Simulation summary

With PBE+U, we obtain for Li4 Ni1 O6 Te1 (C2) an atomic volume of 9.4 Å^3/atom.

With rVV10, we obtain for Pt1 S2 (P-3m1) (-1% (0001) biaxial strain) a frequency of the lowest Γ-point optical mode (negative values denote imaginary frequencies) of 275.7 cm-1.